{"compound": "isolated Re adatom on single-layer WS2", "method": "HSE06+D3(BJ)//r²SCAN+rVV10", "remark": "the same calculation in r2SCAN+rVV10 missed its lab check on metal adatoms; the adatom is metastable, as it's lower once it enters or rearranges the surface", "atomic adsorption energy with respect to the isolated atom (negative means binding) [eV]": -1.075}
{"compound": "indium gallium oxide (amorphous, 1 In per 5 Ga)", "system": "Ga atom (bonded to 5 O; 3.45 Å from the defect) at an O vacancy holding one H (charge +1; as H on metal; the missing O was bonded to 1 In and 2 Ga; nearest metals Ga at 2.0 Å, In at 2.1 Å, Ga at 3.0 Å, Ga at 3.1 Å and Ga at 3.6 Å)", "method": "DFT (r2SCAN)", "remark": "not checked against measurements; a learned potential made the glass; without the cell's charged background, about 0.2 eV higher per unit of positive charge; with the core hole its sign may differ", "Ga 1s BE shift (initial state only) vs. mean Ga BE of the defect-free film [eV]": -0.09, "initial-state ΔBE(Ga 1s) vs. the same atom without the defect [eV]": 0.01}
{"compound": "Cl/Ge(001)-(2×1)", "system": "reaction Sn (second layer) + Ge (top layer) → Sn (top layer) + Ge (second layer) (direct exchange between the top two layers; the two bonded atoms swap places directly, with no adatom or vacancy to help), 2.56 nm² slab cell", "method": "r²SCAN+rVV10", "remark": "a structure isn't fully relaxed", "ZPE correction to the barrier [eV]": -0.05}
{"compound": "wurtzite-type GaN with zinc substituted on 25% and germanium on 25% of the cation sites", "system": "stress-free, one Ga24Zn12Ge12N48 SQS, homogeneous ferroelectric reversal along the path through the layered-hexagonal nonpolar reference", "method": "r²SCAN+rVV10", "average relative displacement of anions and cations on polarization reversal [Å]": 1.288, "effective charge of an anion over its travel [e]": -2.96}
{"compound": "a-In–Ga–Zn–O with cation ratio In:Ga:Zn = 2:1:3", "system": "O atom (bonded to 2 Ga and 1 Zn; 3.01 Å from the defect) at an O vacancy (charge +2; the missing O was bonded to 2 In and 2 Zn; nearest metals In at 2.3 Å, In at 2.6 Å, Zn at 2.7 Å, Zn at 3.0 Å and Zn at 3.1 Å)", "method": "DFT (r2SCAN)", "remark": "such values missed their lab check; a learned potential made the glass", "nuclear quadrupole coupling constant C_Q of ¹⁷O [MHz]": 4.84, "EFG asymmetry parameter η": 0.74}
{"compound": "free-standing (-111) slab of monoclinic (P21/c) ZrO2 with 6 cation layers", "system": "with 2 H2O taken up on each face, doped with 1 Al for Zr and 1 interstitial H per 44 Å² cell, dopants in the middle layers", "method": "r²SCAN+rVV10", "remark": "not checked against measurements; sensitive to the arrangement of H; the k-mesh can miss a band edge", "higher of the two faces' vacuum levels minus the valence band edge energy [eV]": 6.61, "ionisation energy I measured to the lower of the slab's two vacuum levels [eV]": 6.37, "higher-vacuum-level-side electron affinity [eV]": 2.48, "E_vac − E_CBM on the side where the vacuum level is lower [eV]": 2.23, "computed VBM–CBM gap (counting any surface states) [eV]": 4.14}
{"compound": "(2×1)-reconstructed Si(001) slab with the remaining surface sites capped by H atoms", "system": "reaction GeCl3* + H* → GeCl2* + HCl(g) (elimination from an adsorbed fragment; the group's Cl leaves with the other site's H) at the two atoms of one dimer (Si-GeCl3 and Si-H), periodic cell with a 2.36 nm² cross section", "method": "r²SCAN+rVV10", "remark": "the saddle may be that of another motion", "zero-point energy correction to the activation energy [eV]": -0.07}
{"compound": "bare (010) surface of NiSi (space group Pnma, b < a and b < c)", "system": "F atom (bonded to Si of the surface) of reacted TaF5 (split into F4Ta (on Si) and F (on Si)), coverage 0.89 × 10¹⁴ cm⁻²", "method": "RPBE ΔSCF on r²SCAN+rVV10 geometries", "remark": "not checked against measurements; the thin slab distorts; the surface is metastable, as it has a lower form; other products may be lower", "ΔEB(F 1s) + Φ(adsorbate-free surface), relative to the average over 5 F bonded to Ta in gaseous TaF5 [eV]": -3.29}
{"compound": "the sublimation Zn4(C7H14NO2)4(Me)4(s) → Zn4(C7H14NO2)4(Me)4(g) (C7H14NO2 has SMILES CC(C)N(C(=O)[O-])C(C)C)", "system": "molecular crystal, space group P41, 4 formula units per primitive cell", "method": "rev-vdW-DF2", "remark": "this method missed its lab check on differences between like compounds; this functional's sublimation energies depend on the pseudopotentials", "E_sub (no ZPE or thermal corrections) [kJ mol⁻¹]": 174.5, "molar enthalpy of sublimation at T = 298 K, taken as the electronic sublimation energy minus 2RT [kJ mol⁻¹]": 169.5, "intermolecular cohesive energy (molecules fixed in their crystal conformation) [kJ mol⁻¹]": 191.7, "energy change on relaxing an isolated molecule from its crystal geometry [kJ mol⁻¹]": -17.2}
{"compound": "Ta2AlC", "space_group": "P63/mmc", "system": "Zr on Ta's site", "method": "RPBE on r²SCAN geometries", "remark": "not checked against measurements", "dissolution energy of Zr with elemental bulk Zr and Ta as reference states [eV]": -0.40}
{"compound": "monoclinic HfO2", "system": "Ta-on-Hf substitution next to a Ca-on-Hf substitution, charge 0, spin 1/2, about C1 symmetry, nucleus: Ta with 7 O at 1.87 to 2.24 Å, part of the defect, 3.85 Å from the atom with the most spin", "method": "r²SCAN on HSE06 geometries", "remark": "transition-metal guests' couplings missed their lab check; this charge is never the stable one; the isotropic part lacks core polarization; in a test radical the isotropic part was over 25% off the all-electron value", "tantalum-181 axial hyperfine constant (A∥ − a)/2 [MHz]": 0.11}
{"compound": "4H-SiC", "system": "vanadium-on-Si substitution next to a Be-on-Si substitution, 4H polytype, charge -2, spin 1/2, on the hexagonal site of Si and the quasi-cubic site of Si, about Cs symmetry, nucleus: C with 3 Si at 1.85 to 1.88 Å and 1 V at 1.98 Å, 1.98 Å from the atom with the most spin, mean of 2 alike", "method": "PBEsol on HSE06 geometries", "¹³C isotropic hyperfine parameter a_iso [MHz]": -12.0, "anisotropic ¹³C HFC A_aniso (A∥ = A_iso + 2A_aniso) [MHz]": 1.06, "integrated spin magnetization in the atom's Voronoi volume [electrons]": 0.004}
{"compound": "Ru(0001)-(2×2) with 0.25 ML of O in hcp sites", "system": "surface Ru atom (bonded to 9 Ru, and to N and Si of the adsorbate; 1.2 Å below the adsorbate-free surface's top heavy atom) beside reacted SiH2(NEt2)2 (split into C8H20N2Si (on O and Ru) and 2 × H (on Ru)), coverage 0.57 × 10¹⁴ cm⁻²", "method": "r²SCAN+rVV10", "remark": "other products may be lower", "Ru-Ru bond length (min) [Å]": 2.54, "maximum Ru–Ru bond length [Å]": 2.90, "d(Ru–N_ads) [Å]": 2.32, "d(Ru–Si_ads) [Å]": 2.70}
{"compound": "ZrO2 in the antipolar Pbca structure, dual-substituted on the cation sublattice with 12.5% La and 6.25% Mo", "system": "zero stress, one Zr26La4Mo2O64 special quasirandom structure (SQS)", "method": "r²SCAN+rVV10", "remark": "not checked against measurements", "minimum pseudocubic lattice parameter [Å]": 5.117, "intermediate pseudocubic lattice constant [Å]": 5.154, "largest of the three pseudocubic cell lengths [Å]": 5.320}
{"compound": "hydroxylated α-cristobalite SiO2(101) (4.9 OH/nm², single silanols)", "system": "etch step (*NH)Si(CH3)3 + HCl(g) → *NH2 + SiCl(CH3)3(g) (HCl breaking the last Si-N back bond), periodic slab with a lateral area of 1.63 nm²", "method": "transition-state theory on HSE06-D3(BJ)//r²SCAN+rVV10 with a ωB97M-V cluster correction", "remark": "r2SCAN+rVV10 missed its lab check on barriers; a higher saddle may lie on the way; the saddle covers only a later part of the step", "log10 reaction rate (s⁻¹ per free site, from gas, 1 Torr, 250 °C)": -2.1, "log10 reaction rate (s⁻¹ per free site, from gas, 1 Torr, 600 °C)": -0.6, "log10 k (k in s⁻¹, reaction from the adsorbed state, 25 °C)": -5.8, "log10 k (k in s⁻¹, reaction from the adsorbed state, 250 °C)": 2.1, "log10 k (k in s⁻¹, reaction from the adsorbed state, 600 °C)": 6.4}
{"compound": "bilayer of GaSe-type Ga2SeTe (Te-Ga-Ga-Se from the bottom) on ZrSe2 in AbC BccB stacking", "system": "site order bottom to top, uppercase = anion, coherently strained layers", "method": "rev-vdW-DF2 with spin-orbit coupling", "remark": "not checked against measurements; rough, as the gap is nearly or fully closed", "vacuum-aligned VBM at Γ (upper-side vacuum) [eV]": -4.993, "contribution of layer 1 from the bottom to the valence band maximum [%]": 2, "contribution of layer 2 from the bottom to the valence band maximum [%]": 98, "EC(M) − E_vac,top [eV]": -5.297, "layer 1 contribution to the CBM (layers counted from the bottom) [%]": 98, "layer 2 contribution to the CBM (layers counted from the bottom) [%]": 2}
{"compound": "corundum (Al2O3)", "system": "N-on-O substitution next to a Ga-on-Al substitution, charge 0, spin 1/2, about C1 symmetry, nucleus: Al with 5 O at 1.84 to 2.02 Å and 1 N at 2.03 Å, 2.03 Å from the atom with the most spin", "method": "DD-PBE0 on HSE06 geometries", "remark": "the isotropic part lacks core polarization", "²⁷Al isotropic hyperfine coupling constant [MHz]": 3.00, "axial part b of the aluminum-27 hyperfine interaction (A∥ = A_iso + 2b) [MHz]": 3.65}
{"compound": "InP", "space_group": "F-43m", "system": "Li_i at the In core of the perfect 60° dislocation, Burgers vector 1/2⟨110⟩, line along ⟨110⟩, glide plane (111), core structure: glide set, with a 5/7 ring and a single period, one defect per 16.7 Å of line", "method": "dielectric-dependent r²SCAN hybrid on r²SCAN geometries", "remark": "the same calculation in r2SCAN missed its lab check in Si; only the best place tried, as it's hardly bound or is repelled; includes the potential of a charged line, which depends on the cell", "defect–dislocation binding energy for q = +1, positive for attraction [eV]": -0.01}
{"compound": "PH3 adsorbate on Mo5Si3(110), Si-terminated", "method": "rev-vdW-DF2", "smallest bond length between P of the adsorbate and Mo of the surface [Å]": 2.37, "smallest bond length between H of the adsorbate and Mo of the surface [Å]": 1.87, "r_max(P–H), adsorbate-internal bonds [Å]": 1.57}
{"compound": "reaction SiH3CH3* → CH3* + SiH3* on Si-terminated TaSi2(10-12) precovered with 3.9 N(CH3)2 per nm²", "system": "simulation cell of 1.53 nm² in the surface plane", "method": "harmonic transition-state theory on RPBE//rev-vdW-DF2", "remark": "the surface itself rearranges; the layer rearranges into a higher form than its reference, and a lower one may exist; only an estimate, as no saddle converged", "log10 of the reverse rate constant in s⁻¹ at 300 °C, per site at unit coverages": -9.2}
{"compound": "gaseous benzotriazole", "method": "G0W0@ωB97X-D3(BJ)//ωB97X-D3(BJ)", "remark": "not checked against measurements", "ionisation energy of occupied level 20, counted from the highest, degenerate levels grouped [eV]": 33.3}
{"compound": "P-4m2 Si3Ge with 7.5×10²⁰ Mg atoms/cm³ occupying 2.08% of the Si positions", "system": "chemically ordered alloy, neutral supercell dopants, site coordinated by 2 Si + 2 Ge, host r2SCAN lattice constants, mm2 site symmetry, SOC neglected", "method": "TASK on r²SCAN geometries", "remark": "not checked against measurements; its carriers are neither clearly free nor bound", "energy shift of the bottom of the conduction band on doping, with the cores of the host atoms lined up [eV]": 0.071, "spectral weight retained by the conduction band edge [%]": 93, "magnesium character of the conduction band edge [%]": 0.4}
{"compound": "sinoite (Si2N2O)", "system": "Ni-on-Si substitution, charge -1, spin 3/2, about C1 symmetry, nucleus: Ni with 1 O at 1.78 Å and 3 N at 1.87 to 1.88 Å, part of the defect and with the most spin", "method": "r²SCAN on HSE06 geometries", "remark": "transition-metal guests' couplings missed their lab check; much of the isotropic part may be the PAW potential's error; the orbital term is left out, and may be large", "isotropic ⁶¹Ni hyperfine interaction [MHz]": 52.7}
{"compound": "rock salt AlN with Fe on 8.33% of the cation sites", "system": "stress-free, one quasi-random Al44Fe4N48 cell", "method": "HSE06 on r²SCAN+rVV10 geometries", "remark": "not checked against measurements; an electronic state is unsure", "valence band edge relative to the wurtzite VBM, with levels aligned at the anions [eV]": 0.53, "conduction band minimum relative to that of the wurtzite phase, anion-aligned [eV]": -0.63}